DFT results

a-AlSiOx (Al:Si = 77:23); r2SCAN+rVV10 (remark: a learned potential made the glass); harmonic heat capacity (500 K): 1.00 J/(g K); harmonic heat capacity (600 K): 1.06 J/(g K)
a-Ge–As–Te–Se (24 at.% Ge, 10 at.% As, 58 at.% Te and 8 at.% Se); r2SCAN+rVV10 (remark: a learned potential made the glass); harmonic heat capacity (100 K): 0.183 J/(g K); harmonic heat capacity (150 K): 0.208 J/(g K); harmonic heat capacity (200 K): 0.220 J/(g K); harmonic heat capacity (250 K): 0.226 J/(g K); harmonic heat capacity (300 K): 0.229 J/(g K); harmonic heat capacity (400 K): 0.232 J/(g K)
a-In–Ge–Se (20 at.% In, 37 at.% Ge and 43 at.% Se); r2SCAN+rVV10 (remark: a learned potential made the glass); harmonic heat capacity (500 K): 0.293 J/(g K); harmonic heat capacity (600 K): 0.294 J/(g K)
a-Al₀.₅₂Ti₀.₂₆Zr₀.₁₃Bi₀.₀₉Ox; r2SCAN+rVV10 (remark: a learned potential made the glass); harmonic heat capacity (100 K): 0.191 J/(g K); harmonic heat capacity (150 K): 0.313 J/(g K); harmonic heat capacity (200 K): 0.415 J/(g K); harmonic heat capacity (250 K): 0.496 J/(g K); harmonic heat capacity (300 K): 0.558 J/(g K); harmonic heat capacity (400 K): 0.640 J/(g K)
amorphous C54Si22N14O10 at 2.592 g/cm³; r2SCAN+rVV10 (remark: a learned potential made the glass); harmonic heat capacity (100 K): 0.168 J/(g K); harmonic heat capacity (150 K): 0.323 J/(g K); harmonic heat capacity (200 K): 0.476 J/(g K); harmonic heat capacity (250 K): 0.616 J/(g K); harmonic heat capacity (300 K): 0.740 J/(g K); harmonic heat capacity (400 K): 0.940 J/(g K)
amorphous Ta51Al49 oxide; r2SCAN+rVV10 (remark: a learned potential made the glass); harmonic heat capacity (500 K): 0.467 J/(g K); harmonic heat capacity (600 K): 0.488 J/(g K)
a-As–Se (16 at.% As and 84 at.% Se); r2SCAN+rVV10 (remark: a learned potential made the glass); harmonic heat capacity (500 K): 0.313 J/(g K); harmonic heat capacity (600 K): 0.315 J/(g K)
a-BiLaOx (Bi:La = 50:50); r2SCAN+rVV10 (remark: a learned potential made the glass); harmonic heat capacity (500 K): 0.296 J/(g K); harmonic heat capacity (600 K): 0.302 J/(g K)
a-Pb₀.₅Ta₀.₅Ox; r2SCAN+rVV10 (remark: a learned potential made the glass); harmonic heat capacity (100 K): 0.132 J/(g K); harmonic heat capacity (150 K): 0.174 J/(g K); harmonic heat capacity (200 K): 0.205 J/(g K); harmonic heat capacity (250 K): 0.228 J/(g K); harmonic heat capacity (300 K): 0.245 J/(g K); harmonic heat capacity (400 K): 0.267 J/(g K)
a-In₀.₇Si₀.₂₁Zn₀.₀₉Ox; r2SCAN+rVV10 (remark: a learned potential made the glass); harmonic heat capacity (100 K): 0.180 J/(g K); harmonic heat capacity (150 K): 0.261 J/(g K); harmonic heat capacity (200 K): 0.324 J/(g K); harmonic heat capacity (250 K): 0.371 J/(g K); harmonic heat capacity (300 K): 0.406 J/(g K); harmonic heat capacity (400 K): 0.453 J/(g K)
a-Si₀.₅₃Al₀.₄Zr₀.₀₇Ox; r2SCAN+rVV10 (remark: a learned potential made the glass); harmonic heat capacity (500 K): 0.924 J/(g K); harmonic heat capacity (600 K): 0.980 J/(g K)
a-Hf₀.₇₄Y₀.₁₅Si₀.₁₁Ox; r2SCAN+rVV10 (remark: a learned potential made the glass); harmonic heat capacity (500 K): 0.360 J/(g K); harmonic heat capacity (600 K): 0.373 J/(g K)
amorphous silicon-nitrogen-oxygen (40 at.% Si, 40 at.% N and 20 at.% O); r2SCAN+rVV10 (remark: a learned potential made the glass); harmonic heat capacity (500 K): 0.959 J/(g K); harmonic heat capacity (600 K): 1.03 J/(g K)
a-Ge–Sb–Te–Se (12 at.% Ge, 11 at.% Sb, 72 at.% Te and 5 at.% Se); r2SCAN+rVV10 (remark: a learned potential made the glass); harmonic heat capacity (100 K): 0.175 J/(g K); harmonic heat capacity (150 K): 0.193 J/(g K); harmonic heat capacity (200 K): 0.200 J/(g K); harmonic heat capacity (250 K): 0.204 J/(g K); harmonic heat capacity (300 K): 0.206 J/(g K); harmonic heat capacity (400 K): 0.208 J/(g K)
amorphous aluminum lanthanum magnesium oxynitride (Al₀.₅₅La₀.₂₃Mg₀.₂₂O₁.₂₄₉N₀.₀₉₄); r2SCAN+rVV10 (remark: a learned potential made the glass); harmonic heat capacity (500 K): 0.689 J/(g K); harmonic heat capacity (600 K): 0.718 J/(g K)
a-Ge–As–Se–S (23 at.% Ge, 7 at.% As, 39 at.% Se and 31 at.% S); r2SCAN+rVV10 (remark: a learned potential made the glass); harmonic heat capacity (500 K): 0.385 J/(g K); harmonic heat capacity (600 K): 0.389 J/(g K)
amorphous Nb50Zr50 oxide; r2SCAN+rVV10 (remark: a learned potential made the glass); harmonic heat capacity (100 K): 0.186 J/(g K); harmonic heat capacity (150 K): 0.289 J/(g K); harmonic heat capacity (200 K): 0.369 J/(g K); harmonic heat capacity (250 K): 0.428 J/(g K); harmonic heat capacity (300 K): 0.472 J/(g K); harmonic heat capacity (400 K): 0.528 J/(g K)
amorphous Zr62La38 oxide; r2SCAN+rVV10 (remark: a learned potential made the glass); harmonic heat capacity (500 K): 0.462 J/(g K); harmonic heat capacity (600 K): 0.474 J/(g K)
a-Ge–Si–Se (26 at.% Ge, 5 at.% Si and 69 at.% Se); r2SCAN+rVV10 (remark: a learned potential made the glass); harmonic heat capacity (500 K): 0.325 J/(g K); harmonic heat capacity (600 K): 0.328 J/(g K)
amorphous P11Se62S27; r2SCAN+rVV10 (remark: a learned potential made the glass); harmonic heat capacity (500 K): 0.395 J/(g K); harmonic heat capacity (600 K): 0.399 J/(g K)
a-La₀.₆₆Zr₀.₃₄Ox; r2SCAN+rVV10 (remark: a learned potential made the glass); harmonic heat capacity (500 K): 0.413 J/(g K); harmonic heat capacity (600 K): 0.422 J/(g K)
a-Zn₀.₄₂Sn₀.₃₁Ga₀.₂₂In₀.₀₅Ox; r2SCAN+rVV10 (remark: a learned potential made the glass); harmonic heat capacity (100 K): 0.193 J/(g K); harmonic heat capacity (150 K): 0.281 J/(g K); harmonic heat capacity (200 K): 0.348 J/(g K); harmonic heat capacity (250 K): 0.398 J/(g K); harmonic heat capacity (300 K): 0.435 J/(g K); harmonic heat capacity (400 K): 0.481 J/(g K)
a-Ti₀.₅₃Ga₀.₃Si₀.₁₇Ox; r2SCAN+rVV10 (remark: a learned potential made the glass); harmonic heat capacity (100 K): 0.233 J/(g K); harmonic heat capacity (150 K): 0.366 J/(g K); harmonic heat capacity (200 K): 0.472 J/(g K); harmonic heat capacity (250 K): 0.555 J/(g K); harmonic heat capacity (300 K): 0.619 J/(g K); harmonic heat capacity (400 K): 0.705 J/(g K)
amorphous Si50B22Mg18Al10 oxide; r2SCAN+rVV10 (remark: a learned potential made the glass); harmonic heat capacity (100 K): 0.285 J/(g K); harmonic heat capacity (150 K): 0.448 J/(g K); harmonic heat capacity (200 K): 0.585 J/(g K); harmonic heat capacity (250 K): 0.700 J/(g K); harmonic heat capacity (300 K): 0.795 J/(g K); harmonic heat capacity (400 K): 0.940 J/(g K)
amorphous Nb48Hf26Y20Zr6 oxide; r2SCAN+rVV10 (remark: a learned potential made the glass); harmonic heat capacity (500 K): 0.469 J/(g K); harmonic heat capacity (600 K): 0.485 J/(g K)
amorphous indium tin gallium oxide (Sn/(In+Sn+Ga) = 0.36, Ga/(In+Sn+Ga) = 0.23); r2SCAN+rVV10 (remark: a learned potential made the glass); harmonic heat capacity (100 K): 0.166 J/(g K); harmonic heat capacity (150 K): 0.245 J/(g K); harmonic heat capacity (200 K): 0.307 J/(g K); harmonic heat capacity (250 K): 0.352 J/(g K); harmonic heat capacity (300 K): 0.386 J/(g K); harmonic heat capacity (400 K): 0.428 J/(g K)
a-HfZrLaOx (Hf:Zr:La = 82:10:8); r2SCAN+rVV10 (remark: a learned potential made the glass); harmonic heat capacity (500 K): 0.334 J/(g K); harmonic heat capacity (600 K): 0.345 J/(g K)
amorphous As31Te69; r2SCAN+rVV10 (remark: a learned potential made the glass); harmonic heat capacity (500 K): 0.222 J/(g K); harmonic heat capacity (600 K): 0.223 J/(g K)
a-Ti₀.₅₁Ba₀.₄₉Ox; r2SCAN+rVV10 (remark: a learned potential made the glass); harmonic heat capacity (500 K): 0.488 J/(g K); harmonic heat capacity (600 K): 0.503 J/(g K)
amorphous aluminum-hafnium-oxygen (25 at.% Al, 12.5 at.% Hf and 62.5 at.% O); r2SCAN+rVV10 (remark: a learned potential made the glass); harmonic heat capacity (500 K): 0.546 J/(g K); harmonic heat capacity (600 K): 0.571 J/(g K)
amorphous In39Zn32Sn29 oxide; r2SCAN+rVV10 (remark: a learned potential made the glass); harmonic heat capacity (100 K): 0.177 J/(g K); harmonic heat capacity (150 K): 0.257 J/(g K); harmonic heat capacity (200 K): 0.317 J/(g K); harmonic heat capacity (250 K): 0.362 J/(g K); harmonic heat capacity (300 K): 0.393 J/(g K); harmonic heat capacity (400 K): 0.432 J/(g K)
amorphous Co51Fe29P20; r²SCAN (remark: a learned potential made the glass); harmonic heat capacity (500 K): 0.459 J/(g K); harmonic heat capacity (600 K): 0.464 J/(g K)